- GeH3SBr3 (Pc, #7): r²SCAN+rVV10 mean Ge Bader volume 18.5 Å3, mean H Bader volume 5.0 Å3, mean S Bader volume 25.8 Å3, mean Br Bader volume 38.0 Å3
- Sr3GeI8 (C222): r²SCAN+rVV10 mean Sr Bader volume 20.3 Å3, mean Ge Bader volume 19.8 Å3, mean I Bader volume 55.2 Å3
- Cs2Sc2ZrSe6 (C2/m, #12): r²SCAN+rVV10 mean Cs Bader volume 36.8 Å3, mean Sc Bader volume 10.8 Å3, mean Zr Bader volume 13.4 Å3, mean Se Bader volume 35.5 Å3
- LiB6O9F (Pna21, #33): DFT-r2SCAN mean Li Bader volume 3.1 Å3, mean B Bader volume 1.5 Å3, mean O Bader volume 16.3 Å3, mean F Bader volume 16.5 Å3
- YAgSi (Pnma, #62): DFT-r2SCAN mean Y Bader volume 15.7 Å3, mean Ag Bader volume 21.0 Å3, mean Si Bader volume 23.5 Å3
- AgCr2S4 (C2/m, #12): DFT-r2SCAN mean Ag Bader volume 17.6 Å3, mean Cr Bader volume 9.4 Å3, mean S Bader volume 23.1 Å3
- C2H20CuLi2N6O22P6 (P-1): r²SCAN+U+rVV10 mean H Bader volume 2.5 Å3
- Na2BaCeF8 (I-4m2, #119): DFT-r2SCAN mean Na Bader volume 9.0 Å3, mean Ba Bader volume 22.9 Å3, mean Ce Bader volume 15.0 Å3, mean F Bader volume 15.8 Å3
- Sr2NiZn2P3 (P63/mmc): DFT-r2SCAN mean Sr Bader volume 18.4 Å3, mean Ni Bader volume 17.1 Å3, mean Zn Bader volume 14.1 Å3, mean P Bader volume 26.4 Å3
- C12H8N2NaO8P (P-1, #2): r²SCAN+rVV10 mean Na Bader volume 8.6 Å3, mean C Bader volume 10.0 Å3, mean P Bader volume 3.0 Å3, mean O Bader volume 16.4 Å3, mean N Bader volume 7.2 Å3, mean H Bader volume 5.4 Å3
- lithium hydrogen selenite (P212121, #19): DFT-r2SCAN mean Li Bader volume 3.1 Å3, mean H Bader volume 1.5 Å3, mean Se Bader volume 17.1 Å3, mean O Bader volume 17.4 Å3
- KRhCdH6 (P312, #149): DFT-r2SCAN mean K Bader volume 22.6 Å3, mean Rh Bader volume 18.1 Å3, mean Cd Bader volume 19.7 Å3, mean H Bader volume 9.2 Å3